First-principles data

Calculations on N_O near the Al2SiO5/GaN(0001) interface (0.8 Å into the amorphous Al2SiO5 from interface 1, the Ga face, (0001), of GaN against Al2SiO5, at a site bonded to 2 Al + 1 Ga) with HSE06 hybrid DFT (remark: one site in one model; a metastable level; not converged with the cell's size; this method missed its lab check) yield a transition level above valence band of amorphous Al2SiO5 (+1/0) of 1.58 eV and a transition level below conduction band of amorphous Al2SiO5 (+1/0) of 4.14 eV.